Calculated properties

V2MoFe in P4/mmm, tetragonal, substitutional Co on the Fe site, site fraction 1/8; r²SCAN+rVV10 (remark: doubtful: the cells may be in different spin or electronic states, so their differences needn't come from the stated change); D(E) averaged from about 0.4 eV below to about 0.4 eV above EF: 0.667 states/eV per atom; spin polarization ratio near the Fermi energy: 13.87 %; net magnetic moment of the simulation cell (spin only): 5.662 μB; largest local spin magnetic moment μ_spin: 2.360 μB
Fe5Pt2Ni in Pbam, orthorhombic, neutral Fe vacancy (site 3 of 3), 32-atom supercell, referenced to the pure elements; SevenNet-0 (machine-learned potential) (remark: doubtful: it relaxed to a cell whose proportions differ from the given one's by over 8%); formation enthalpy: 0.92 eV
NiS2 in Pnnm, orthorhombic, (100) surface plane, 18.1 Å thick; HSE; D(E) averaged from about 0.2 eV below to about 0.2 eV above EF: 0.489 states/eV per atom
MgHfNiCu in F-43m, cubic; SG4; D(E) averaged from about 0.2 eV below to about 0.2 eV above EF: 0.712 states/eV per atom; ⟨vF⟩: 4.341 10⁵ m/s
In3GaSbAs3 in Pm, monoclinic; GGA-PBEsol; volumetric mass density: 5.718 g/cc; average nearest-neighbor distance: 2.592 Å; lattice parameter a: 6.881 Å; b lattice parameter: 4.328 Å; cell parameter along the c axis: 7.425 Å; lattice parameter β (conventional cell): 92.44 °
CaNiGa2 in Cmcm, (001) surface, 17.2 Å film; r²SCAN; D(E) averaged from about 0.2 eV below to about 0.2 eV above EF: 0.476 states/eV per atom
Ti3Ga2N in P4132, cubic, substitutional S on the N site, site fraction 1/4; r²SCAN (remark: doubtful); energy of substitution: 0.76 eV
Zr3W3Al2C4 in P-3m1, trigonal, substitutional Hf on the W site (6-fold site), site fraction 1/12; HSE; D(E) averaged from about 0.4 eV below to about 0.4 eV above EF: 0.271 states/eV per atom
GeSi5 in P2/c, monoclinic, (010) surface plane, H-passivated thin film, t = 10.9 Å; optB88-vdW (remark: doubtful: the cell's symmetry or starting geometry may have kept it from a lower structure); ionisation energy: 5.04 eV
Co2Pd2Ni in R3m; PET-OMat-S (machine-learned potential); Voigt–Reuss–Hill shear modulus: 75.05 GPa; Hill Young's modulus EH: 198.2 GPa; C11: 313.1 GPa; C12: 136.2 GPa; C13: 110.2 GPa; C33: 315.3 GPa
Sc4Au2AgGa in R-3m, rhombohedral, (11-20) surface plane, 11.9 Å thick; r²SCAN; average nearest-neighbor distance: 2.831 Å; slab thickness between the outermost nuclei: 10.05 Å; minimum interatomic distance: 2.706 Å
La2Pd6Zn in P-3m1, trigonal, (10-11) surface plane, 7.6 Å thick; rev-vdW-DF2 (remark: doubtful: it includes the strain energy of another functional's geometry); surface energy per unit area: 1.45 J m⁻²
TiRh2, (010) film, about 12 Å thick, with Ta for the outermost Ti; HSE03; D(E) averaged from about 0.2 eV below to about 0.2 eV above EF: 0.379 states/eV per atom
Fe3InPb2 in Cmmm; r²SCAN; polycrystalline longitudinal elastic wave velocity vl: 3.629 km s⁻¹; transverse elastic wave velocity in the polycrystal: 2.030 km s⁻¹; Debye temperature derived from elastic moduli: 248.0 K
V4WRu, (110) thin film, thickness ≈ 8 Å; HSE; calculated band gap: 0.00 eV
Sc2ZrCoCu2Al3 in Amm2, neutral Zr vacancy, 36-atom cell; r²SCAN+rVV10; D(E) averaged from about 0.4 eV below to about 0.4 eV above EF: 0.771 states/eV per atom
La2RhAl4Ge2 in I4/mmm, tetragonal; HSE; calculated band gap: 0.00 eV
Mg4Au2Sn in R-3m, rhombohedral, neutral antisite Mg on the Au sublattice, 28-atom simulation cell; r²SCAN; D(E) averaged from about 0.4 eV below to about 0.4 eV above EF: 0.304 states/eV per atom
InSiTe3 in P-31m, trigonal, substitutional Mo on the Te site, site fraction 1/18; HSE; calculated E_LUMO − E_HOMO: 0.120 eV; largest local spin magnetic moment μ_spin: 1.752 μB
RuCuO4 in P21/c, monoclinic, (010) surface plane, 8.7 Å thick; r²SCAN; average nearest-neighbor distance: 1.827 Å; slab thickness between the outermost nuclei: 9.123 Å; minimum interatomic distance: 1.724 Å
RbGeVCl6 in P312; r²SCAN; total magnetic moment per atom: 0.22 μB/atom
TaFeSi in Pnma, (100) surface, 6.1 Å film; r²SCAN; work function φ: 4.92 eV
MnPtNi4 in P2/m, monoclinic; r²SCAN; polycrystalline longitudinal elastic wave velocity vl: 5.381 km s⁻¹; transverse elastic wave velocity in the polycrystal: 2.928 km s⁻¹; Debye temperature derived from elastic moduli: 425.9 K
Cr3Ni in Pm-3n, Pt substituting for Ni, 1 in 8; HSE (remark: doubtful: the cells may differ in a second way, such as a distortion that only some of them made, so their differences needn't come from the stated change); energy of substitution: -0.96 eV